{"compound": "LiGaSe2", "space_group": "I-42d", "observed": "LiGaSe2 (Pna21): density 4.24 g/cm³ (single crystal, calculated from X-ray cell)", "method": "r2SCAN", "crystal density [g/cm³]": 4.17, "energy above the convex hull of competing phases [meV/atom]": -83, "cohesive energy of the solid [eV per atom]": 3.43}
{"compound": "NaU2Br6", "space_group": "P-3, #147", "method": "r2SCAN+rVV10", "crystal density [g/cm³]": 6.44, "energy above the convex hull of competing phases [meV/atom]": 100, "cohesive energy of the solid [eV per atom]": 4.06, "N(E_F) [per eV per atom]": 0.99}
{"compound": "ordered K0.5Na0.5MnO2", "space_group": "Pmmn, #59", "method": "r2SCAN+rVV10", "crystal density [g/cm³]": 4.16, "cohesive energy of the solid [eV per atom]": 4.60}
{"compound": "ordered BeIn0.75Al1.25S4", "space_group": "Pm, #6", "method": "r2SCAN", "crystal density [g/cm³]": 3.37, "energy above the convex hull of competing phases [meV/atom]": 24, "cohesive energy of the solid [eV per atom]": 4.22}
{"compound": "LiPN2", "space_group": "Pna21, #33", "method": "r2SCAN", "crystal density [g/cm³]": 2.94, "cohesive energy of the solid [eV per atom]": 4.60}
{"compound": "Tl4TeO5", "space_group": "P21, #4", "method": "r2SCAN+rVV10", "crystal density [g/cm³]": 9.41, "energy above the convex hull of competing phases [meV/atom]": 30, "cohesive energy of the solid [eV per atom]": 3.57}
{"compound": "Ta3Co2Si", "space_group": "Fd-3m", "method": "r2SCAN", "crystal density [g/cm³]": 13.39, "energy above the convex hull of competing phases [meV/atom]": 71, "cohesive energy of the solid [eV per atom]": 6.70, "N(E_F) [per eV per atom]": 0.74}
{"compound": "Li3Sr2NbN4", "space_group": "C2/c, #15", "method": "r2SCAN", "crystal density [g/cm³]": 4.04, "energy above the convex hull of competing phases [meV/atom]": 19, "cohesive energy of the solid [eV per atom]": 4.41}
{"compound": "Cs2AuSn", "space_group": "I-42m, #121", "system": "nonmagnetic calculation", "method": "r2SCAN", "crystal density [g/cm³]": 4.62, "cohesive energy of the solid [eV per atom]": 2.35}
{"compound": "hexagonal Dy(OH)3", "space_group": "P63/m", "observed": "density 5780 kg/m³ (hexagonal)", "method": "r2SCAN", "crystal density [g/cm³]": 5.93, "energy above the convex hull of competing phases [meV/atom]": -18}
{"compound": "KCoS2", "space_group": "R-3m, #166", "method": "PBE", "crystal density [g/cm³]": 3.62, "energy above the convex hull of competing phases [meV/atom]": 54, "cohesive energy of the solid [eV per atom]": 3.66}
{"compound": "ordered BaMg0.5Cd0.5Ge", "space_group": "Pmc21, #26", "method": "PBE", "crystal density [g/cm³]": 5.35, "energy above the convex hull of competing phases [meV/atom]": 26, "cohesive energy of the solid [eV per atom]": 2.74, "N(E_F) [per eV per atom]": 0.05}
{"compound": "UIrPtSi2", "space_group": "P4/nmm, #129", "method": "r2SCAN", "crystal density [g/cm³]": 13.30, "energy above the convex hull of competing phases [meV/atom]": -26, "cohesive energy of the solid [eV per atom]": 6.52, "N(E_F) [per eV per atom]": 0.31}
{"compound": "Cs2SeBr6", "space_group": "Fm-3m", "method": "rev-vdW-DF2", "crystal density [g/cm³]": 4.46, "energy above the convex hull of competing phases [meV/atom]": -93}
{"compound": "RbBa5Sn2Bi", "space_group": "Amm2, #38", "method": "r2SCAN+rVV10", "crystal density [g/cm³]": 5.07, "energy above the convex hull of competing phases [meV/atom]": 88, "cohesive energy of the solid [eV per atom]": 3.12, "N(E_F) [per eV per atom]": 0.03}
{"compound": "Cs2GeO3", "space_group": "Cmcm, #63", "method": "r2SCAN+U", "crystal density [g/cm³]": 4.79}